ωB97M-V/SMD//B3LYP-D4 predicts that the cleavage by aqueous HCl of the Zr–N bond in a Zr(OH)3-NH2 cluster modeling the oxidized surface of zirconium nitride (explicit solvation by 3 extra waters, 1 molar etchant in preassociated form, bond from metal to entering group formed first) (remark: this method missed its lab check; includes the metal's uptake of water; the metal may hold too few waters) has a relative free energy of the second TS (reference: separated reactants), Zr–O bond forming as the Zr–N bond breaks, 25 °C of -94.7 kJ/mol. TASK predicts that C on O's site near the interface of amorphous SiO2 on amorphous InGaZnO4 (5.4 Å into the amorphous InGaZnO4 from interface 1) (remark: one site in one model; shallow levels aren't counted; includes a wider rearrangement of the stack; a lower state of another sort isn't counted; its depth differs with its charge) has a lowest-formation-energy charge state with the Fermi level at the valence band edge of amorphous InGaZnO4 of 6 e and an equilibrium defect charge in the n-type limit, E_F = E_C of amorphous InGaZnO4 of 2 e. HSE06 gives a nearest-neighbor H_i–Ca_Hf pair in monoclinic hafnia (No. 14) (charge 0, spin 1/2, about C1 symmetry, nucleus: O with 1 H at 1.78 Å, 2 Hf at 2.02 to 2.07 Å and 1 Ca at 2.24 Å, 2.76 Å from the atom with the most spin) (remark: this charge is never the stable one) a ¹⁷O HFC principal value A_ii (lowest in magnitude) of -0.60 MHz, an intermediate-magnitude principal value of the ¹⁷O hyperfine tensor of -0.73 MHz, a ¹⁷O HFC principal value A_ii (greatest in magnitude) of -10.8 MHz and a core spin-polarisation contribution to A_iso(¹⁷O) of 2.60 MHz. HSE06 gives a regular Si atom (as a self-trapping site) near the interface of SiO2 on Si(110) (4.0 Å into the amorphous SiO2 from interface 2, at a site bonded to 4 O, Fermi level at the VBM of Si) (remark: one site in one model; not checked against measurements) a formation energy referenced to the neutral as-built site, charge state 0 of 0.00 eV. r2SCAN+rVV10//rev-vdW-DF2 predicts that ScCp3 adsorbed on Al/Sc-terminated Al3Sc(111) precovered with 15.3 Al per nm² (simulation cell of 2.03 nm² in the surface plane) (remark: the same calculation in rev-vdW-DF2 missed its lab check on clean surfaces; the surface itself rearranges) has a binding energy to the surface (negative if bound) of -0.94 eV and an adsorption energy difference from the bare surface (positive if weaker) of 0.53 eV. r2SCAN ΔSCF on HSE06 geometries predicts that a C atom (bonded to 1 F at 1.39 Å and 3 C at 1.55 to 1.64 Å; bonded to the added F; 1.0 Å into the 4H-SiC from the interface at the Si face (0001) of 4H-SiC) at a regular C-C bond with added 2 F (charge 0; 0.4 Å into the 4H-SiC from the interface at the Si face (0001) of 4H-SiC) in a stack of SiO2 on the polar faces of 4H-SiC (model 4) (remark: atoms' shifts narrowly missed their lab check; one small model of the interface; a bond of the stack has broken; the named bond stays whole, and another breaks) has an E_B(C 1s) − ⟨E_B⟩(C 1s inside defect-free 4H-SiC) of 4.61 eV. r2SCAN predicts that a nearest-neighbor O_i–Ti_Zr pair in m-zirconium dioxide (in the q = -2 charge state) has a Bader atomic charge at a single O site (distance to defect centre: 1.4 Å) of -1.23 e, a Bader atomic charge at a single O site (distance to defect centre: 1.7 Å) of -1.27 e, a Bader atomic charge at a single O site (distance to defect centre: 2.0 Å) of -1.32 e, a Bader atomic charge at a single Zr site (distance to defect centre: 2.1 Å) of 2.64 e, a Bader atomic charge at a single O site (distance to defect centre: 2.1 Å) of -1.24 e and a Bader atomic charge at a single Zr site (distance to defect centre: 2.3 Å) of 2.63 e. rev-vdW-DF2 predicts that the band of the Co-S stretch of S bonded to C and three Co (mixed with the motion of the slab's own bonds; the lower in wavenumber of 2 such; one mode per cell) at the reacting site after the step EtSH → SEt* + H* (EtSH dissociates at a bond to H) on bare (0001)-oriented Co (lateral cell size 0.8 nm²) (remark: such values missed their lab check in r2SCAN+rVV10; the product may have lower forms) has a wave number (harmonic) of 326 cm⁻¹. r2SCAN+rVV10 gives the band of the bend of OH bonded to two Al and Ti (mixed with the bend of OH bonded to two Al; the highest in wavenumber of 4 such; one mode per cell) at the reacting site after the step O-SiMe3* + TiCl4 → O-TiCl3* + SiMe3Cl (earlier: SiMe3(NMe2) binds at O-H and loses NMe2 as HNMe2) on hydroxylated α-Al2O3(0001), with 15.3 bridging OH per nm² (1.4 nm² cell) (remark: the product may have lower forms) a contribution of the assigned motion to the band of 64 %. transition-state theory on rev-vdW-DF2//r2SCAN+rVV10 gives the reaction O-H* + Si2Cl6 → O-Si(SiCl3)Cl2* + HCl (first ligand exchange; SiCl3 = trichlorosilyl) on Si0.5Ge0.5(100), with OH on each dimer's Si and H on its Ge, on alternate sides of the row (1.22 nm² cell) (remark: r2SCAN+rVV10 missed its lab check on barriers; one random arrangement of the alloy) a base-10 logarithm of the rate constant (s⁻¹) at 300 °C, with the adsorbed state as the initial state of 7.5 and a base-10 logarithm of the rate constant (s⁻¹) at 400 °C, with the adsorbed state as the initial state of 8.1. transition-state theory with Eckart tunneling on ωB97M-V//ωB97X-D3(BJ) gives the gas-phase protolysis Hf(N(CH3)2)4 + (CH3)2NNH2 → Hf(CH3N(CH3)NH)(N(CH3)2)3 + HN(CH3)2 (remark: this method missed its lab check on rates; overstated, as the saddle lies below the reactants) a log10 of the bimolecular rate constant in cm³/(molecule·s) at 100 °C (high-pressure limit) of -13.9, a log10 of the bimolecular rate constant in cm³/(molecule·s) at 200 °C (high-pressure limit) of -14.4, a log10 of the bimolecular rate constant in cm³/(molecule·s) at 300 °C (high-pressure limit) of -14.7 and a log10 of the bimolecular rate constant in cm³/(molecule·s) at 400 °C (high-pressure limit) of -14.9. HSE06 predicts that a nearest-neighbor Ca_Ga–Be_Ga pair in β-gallium(III) oxide (charge -1, spin 1/2, on the Ga site with 4 O at a mean 1.84 Å and the Ga site with 6 O at a mean 2.00 Å, about C1 symmetry, nucleus: O with 3 Ga at 1.84 to 1.95 Å, 2.76 Å from the atom with the most spin) has a p-orbital spin population in the atom's PAW sphere of 0.016 electrons. ωB97M-V/SMD//B3LYP-D4 predicts that the aqueous oxidation of the Ge-Ge bond of Ge(OH)2-Ge on an edge of a ten-atom cage cut from germanium and capped with H, as on a (100) face (a cluster model of germanium) by peracetic acid (3 extra explicit H2O, [etchant] = 1 M, multistep oxidation pathway) (remark: this method missed its lab check; B3LYP-D4 and ωB97M-V disagree, so the saddle may be misplaced; probably too high, as this functional overestimates saddles with a long O-O bond; ωB97M-V's barriers for Ge and SiGe are far above those from measured etch rates) has a Gibbs free energy barrier at 25 °C (largest rise from the reactants or any preceding minimum) of 98.2 kJ/mol, a lg(k/s⁻¹) per bond from Eyring theory at 25 °C and c(etchant) = 1 mol/L of -4.4 and a log_10 of the per-bond second-order Eyring rate constant (M⁻¹ s⁻¹) at 25 °C in the dilute limit of -4.4. RPBE//rev-vdW-DF2 gives Si2H6 adsorbed on Si-terminated tetragonal MoSi2(112) precovered with 8.1 Cl per nm² (1.24 nm² cell) (remark: the same calculation in rev-vdW-DF2 missed its lab check on clean surfaces; the surface itself rearranges; the layer has a lower arrangement that the search missed; may include a further rebuilding of the surface) a binding energy to the surface (negative if bound) of 0.33 eV and an adsorption energy difference from the bare surface (positive if weaker) of 0.13 eV. LAK with a full core hole on r2SCAN geometries gives an O atom (neighbours Ga at 1.91 Å (which has 4 O), Zn at 2.03 Å (4 O), In at 2.11 Å (4 O), In at 2.22 Å (5 O); 2.43 Å from the defect) at an O vacancy (charge +2; the missing O was bonded to 2 In, 1 Ga and 1 Zn; nearest metals In at 2.0 Å, Zn at 2.3 Å, Ga at 2.3 Å, In at 2.7 Å and In at 3.4 Å) in amorphous In-Ga-Zn oxide (In:Ga:Zn = 4:2:3) (remark: such values missed their lab check; a learned potential made the glass; the structure isn't a minimum in HSE06) a chemical shift of the O K absorption edge onset vs. the same atom with the defect absent of 0.38 eV and an O K-edge XAS centroid shift vs. the same atom in the defect-free structure of 0.10 eV. rev-vdW-DF2 predicts that the reaction SiHCl3* → SiCl3* + H* on Ni/Si-terminated NiSi(111) precovered with 6.9 Cl per nm² (1.16 nm² cell) (remark: this method missed its lab check on clean surfaces' barriers; the barrier may be too high, as the path starts above the reactants' lowest state; the layer rearranges into a higher form than its reference, and a lower one may exist; it binds differently on the clean surface) has a TS energy shift, covered minus clean surface, gas-referenced of 0.83 eV. rev-vdW-DF2 predicts that the reaction MoO2(acac)2* → MoO2(CH3C(O)CC(CH3)O)(acac)* + H* on Mo(110) precovered with 9.1 CO per nm² (1.75 nm² cell, acac: acetylacetonate) (remark: this method missed its lab check on clean surfaces' barriers) has a transition-state energy relative to the adsorbed reactant of 0.71 eV, an E_TS relative to the gas-phase reactant of -3.07 eV and a TS energy shift, covered minus clean surface, gas-referenced of 2.34 eV. PBEsol ΔSCF on r2SCAN+rVV10 geometries predicts that a C atom (bonded to 2 C and Si) of intact adsorbed SiPh(OMe)3 on dehydrated amorphous SiO2 with strained, exposed Si sites and 1.4 free OH/nm² (at a coverage of 0.69/nm²) (remark: not checked against measurements; one small patch, and a learned potential made the glass; the surface is metastable, as it has a lower form; at best metastable, as a reacted form is lower) has a core-level C 1s binding-energy shift (relative to C bonded to 2 C and Si in gaseous SiPh(OMe)3) of 0.82 eV. HSE06 on r2SCAN geometries gives an In atom (bonded to 5 O; to 6 O without the defect; 1.98 Å from the defect) at an O vacancy (charge 0; the missing O was bonded to 3 In and 1 Ga; nearest metals In at 1.7 Å, In at 2.0 Å, In at 2.4 Å, Ga at 2.4 Å and Ga at 3.4 Å) in amorphous In-Ga-O with In:Ga = 1:1 (remark: such values missed their lab check, which had only other elements; a learned potential made the glass) a ¹¹⁵In nuclear quadrupole coupling constant (C_Q) of -182 MHz. HSE06 on r2SCAN+rVV10 geometries predicts that antipolar orthorhombic Pbca HfO2 with cation fractions of 6.25% silicon and 6.25% tin (cell and ions relaxed to zero stress, single Hf28Si2Sn2O64 SQS cell) (remark: not checked against measurements; the polar phase is strongly distorted) has a highest occupied energy level vs. that of the polar Pca2_1 polymorph, aligned on the anions of 0.20 eV and a conduction band minimum relative to that of the polar Pca21 phase (aligned at the anions) of -0.17 eV. LAK on r2SCAN geometries gives an O atom (bonded to 4 Zn; 2.88 Å from the defect) at an O vacancy holding one H (charge -1; as H on metal; the missing O was bonded to 2 Ga and 2 Zn; nearest metals Ga at 1.1 Å, Ga at 1.7 Å, Zn at 2.3 Å, Zn at 2.4 Å and Zn at 3.5 Å) in amorphous Ga-Zn-O with Ga:Zn = 1:1 (remark: such values missed their lab check; a learned potential made the glass; metals trap two of the electrons; the sign means little, as η is near 1) a ¹⁷O quadrupolar coupling constant C_Q of 2.71 MHz. HSE06 gives an O vacancy with 2 N in place of 2 O beside it near the interface of orthorhombic Hf0.5Zr0.5O2(100) on amorphous SiO2 (offset 0.7 Å from interface no. 1 toward the interior of the orthorhombic Hf0.5Zr0.5O2) (remark: one site in one model; involves a charge at which two N have bonded as N2 or its anion) a total spin magnetic moment (q = +5) of 1 Bohr magnetons and a largest local magnetic moment by Hirshfeld analysis, on N, charge state +5 of 0.39 Bohr magnetons. LAK on r2SCAN geometries predicts that an In atom (bonded to 6 O at 2.14 to 2.33 Å) in amorphous In-Ga-Zn-O (In:Ga:Zn = 10:1:1) (pristine structure from quench run 5) (remark: such values missed their lab check, which had only other elements; a learned potential made the glass) has a ¹¹⁵In nuclear quadrupole coupling constant (C_Q) of -136 MHz. PBEsol on HSE06 geometries gives Co_Ti in anatase titanium dioxide (charge 0, spin 1/2, about C2v symmetry, nucleus: Ti with 6 O at 1.94 to 1.96 Å, 3.74 Å from the atom with the most spin, mean of 2 alike) (remark: hardly checked against measurements for such a metal; a lower, rearranged state exists) an isotropic hyperfine parameter a for ⁴⁷Ti of -2.44 MHz and a ⁴⁷Ti anisotropic hyperfine coupling b (A∥ = a + 2b) of -0.62 MHz.